* Si, Zn_Si-N_Si associate, charge 0, spin 1/2, about Cs symmetry, nucleus: Si with 4 Si at 2.36 to 2.37 Å, 3.85 Å from the atom with the most spin, mean of 2 alike: PBEsol on HSE06 geometries (remark: the isotropic part lacks core polarization) isotropic ²⁹Si hyperfine coupling a -5.10 MHz, axial ²⁹Si hyperfine coupling b (A∥ = a + 2b) -2.39 MHz
* 4H-SiC, V_Si-As_Si associate, 4H polytype, charge -2, spin 1/2, on the quasi-cubic site of Si and the quasi-cubic site of Si, about C1 symmetry, nucleus: Si with 4 C at 1.83 to 1.91 Å, 1.83 Å from the atom with the most spin: hybrid DFT (HSE06) (remark: the isotropic part lacks core polarization) isotropic ²⁹Si hyperfine coupling a 31.9 MHz, axial ²⁹Si hyperfine coupling b (A∥ = a + 2b) 0.70 MHz
* quartz (SiO2) (P3221, trigonal), F_i-As_Si associate, charge -1, spin 1/2, about C1 symmetry, nucleus: Si with 4 O at 1.59 to 1.63 Å, 3.04 Å from the atom with the most spin: DD-PBE0 on HSE06 geometries (remark: this charge is never the stable one; the isotropic part lacks core polarization) isotropic ²⁹Si hyperfine coupling a 9.56 MHz, axial ²⁹Si hyperfine coupling b (A∥ = a + 2b) 0.55 MHz
* β-Si3N4 (P63/m), Ge on N's site, charge 0, spin 1/2, on the N site with 3 Si at a mean 1.73 Å, about C3h symmetry, nucleus: Si with 3 N at 1.71 to 1.73 Å and 1 Ge at 2.14 Å, 2.14 Å from the atom with the most spin, mean of 3 alike: hybrid DFT (HSE06) (remark: this charge is never the stable one; the isotropic part lacks core polarization) isotropic ²⁹Si hyperfine coupling a 32.5 MHz, axial ²⁹Si hyperfine coupling b (A∥ = a + 2b) 1.82 MHz